HgCd2S2Se [P3m1, #156] by HSE → calculated bandgap energy 0.97 eV
Nb2VN3 [Pmn21, #31], neutral vacant nitrogen site (Va_N) (next to 4 Nb and 2 V), 24-atom supercell, referenced to the pure elements by SevenNet-0+D3(BJ) (machine-learned potential) → formation energy E_f 2.92 eV
WRuO4 [Cmmm, #65] by GGA-PBEsol → electronic density of states near the Fermi level (within about 0.2 eV) 0.467 states/eV per atom
Pb2HfZrO6 [R3m, #160], neutral interstitial hydrogen atom (H_i), simulation box of 30 atoms by GGA-PBEsol → largest displacement of a host atom 0.209 Å